harmonic transition-state theory on r2SCAN+rVV10//rev-vdW-DF2 run on the reaction BH2OC(CH3)(CHC(CH3)(O))* → BHOC(CH3)(CHC(CH3)(O))* + H* on Ir(111) (remark: the same calculation in rev-vdW-DF2 missed its lab check on barriers; the barrier may be far too high, as the path may not begin at the reactant's lowest pose; an earlier saddle may be higher) finished: log10 k_f(200 °C) in s⁻¹ = 8.1, log10 k_f(300 °C) in s⁻¹ = 9.0, log10 k_f(400 °C) in s⁻¹ = 9.6, base-10 logarithm of the per-site reverse rate constant in s⁻¹ at 300 °C and unit coverages = 9.0, log10 of the reactive sticking coefficient at 300 °C = 0.0
harmonic transition-state theory on rev-vdW-DF2 run on the reaction CH3NH* → CH2NH* + H* on Ru(0001) (remark: this method missed its lab check on barriers) finished: log10 k_f(200 °C) in s⁻¹ = 8.7, log10 k_f(300 °C) in s⁻¹ = 9.4, log10 k_f(400 °C) in s⁻¹ = 9.9, base-10 logarithm of the per-site reverse rate constant in s⁻¹ at 300 °C and unit coverages = 6.6
harmonic transition-state theory on RPBE//rev-vdW-DF2 run on reaction Rh(C2H4)2(Cp)* → Rh(C2H4)(Cp)* + C2H4* on Rh(111) precovered with 5.1 H per nm², slab cell with a surface area of 1.57 nm² (remark: a lower path, on which other bonds change too, may exist; only an estimate, as no saddle converged; may be too fast, as any rise to the separated fragments isn't counted; the reactant is unbound in this method, so this means little) finished: log10 k_f(200 °C) in s⁻¹ = 6.0, log10 k_f(300 °C) in s⁻¹ = 7.6, log10 k_f(400 °C) in s⁻¹ = 8.8
harmonic transition-state theory on rev-vdW-DF2 run on the reaction CH* + O* → OH* + C* on Mo(321) (remark: this method missed its lab check on barriers) finished: log10 of the forward reaction rate per site in s⁻¹ at unit coverages and 200 °C = 0.3, log10 of the forward reaction rate per site in s⁻¹ at unit coverages and 300 °C = 2.5, log10 of the forward reaction rate per site in s⁻¹ at unit coverages and 400 °C = 4.1, base-10 logarithm of the per-site reverse rate constant in s⁻¹ at 300 °C and unit coverages = 7.9